Simulation summary

| crystal | space group | theory | remark | electronic DOS in a window of about ±0.2 eV centered on the Fermi energy [states/eV per atom] |
|---|---|---|---|---|
| BiSbTe3 | Cm | PBEsol+D3(BJ) | doubtful | 0.053 |